Crystal	Symmetry	System	Theory	Result
BaSrZr2O6	Pm	on the lattice of BaSrTi2O6	PBEsol	nearest-neighbor distance averaged over all atoms 2.106 Å; mean Zr-site bond distance (CN = 6) 1.980 Å
Ru2CoNiSi8	Cm, no. 8	-	r2SCAN	shortest bond length from Ni to its first coordination sphere 2.276 Å; distance from nickel to the furthest atom in its first coordination sphere 2.394 Å
SiGeO4	P1	-	rigid-ion Morse (force field)	V/N 20 Å^3/atom
NaAgAl2S4	C2/m	at 1 GPa	PBEsol	computed minimum direct band gap 2.269 eV